Calculated properties

Compound, Space group, Method, Result
Sr3LaMn4O10, Pm, HSE06 hybrid DFT, sizes of the largest moments within atomic spheres (Mn) 3.52 μB
beta-TiBr3, -, HSE06 hybrid DFT, sizes of the largest moments within atomic spheres (Ti) 0.78 μB
CoTi4(PO4)6, "R-3, no. 148", HSE06 hybrid DFT, sizes of the largest moments within atomic spheres (Co) 2.70 μB
Ba2UF8, "I4/mmm, no. 139", HSE06 hybrid DFT, sizes of the largest moments within atomic spheres (U) 1.71 μB